First-principles data

According to GAM, orthorhombic YbNiC2 in Amm2 (remark: 4f moments left out) has a mean density of states in a window of roughly ±0.4 eV centred on EF of 0.171 states/eV per atom and a largest atomic spin magnetic moment of 0.000 Bohr magnetons.